Computed values

According to r²SCAN+rVV10, Ti13Se8S18 (P-3) has a K_0 of 40 GPa.
According to HSE06, Pd7Se4 (P21212, no. 18) has an enthalpy of formation of -0.39 eV/atom.
According to r²SCAN+rVV10, LiIn2Al2Sb3Te2 (I-4m2, no. 119) has a K_0 of 41 GPa.
According to HSE06+D3, LiAl2SbTe2 (I-4m2) has an enthalpy of formation of -0.57 eV/atom.
At the r²SCAN+rVV10 level, Sn2Ge2ClF7 (C2, no. 5) shows an enthalpy of formation of -2.17 eV/atom.
According to r2SCAN, Mg2Ti3Pt23 (R-3m, no. 166) has a K_0 of 245 GPa.
According to G0W0 from r²SCAN, HgOS (P21, no. 4) has a one-shot GW band gap of 2.19 eV.
According to r2SCAN, WN2 (P6422) (gap: own, wavelength: 1000, thickness: 500) has a calculated optical absorption edge minus bandgap of 0.25 eV, a calculated Kane energy parameter of the lowest vertical band-to-band transition of 1.06 eV, a refractive index at 1000 nm of 3.02 and a refractive-index anisotropy at 1000 nm of 0.164.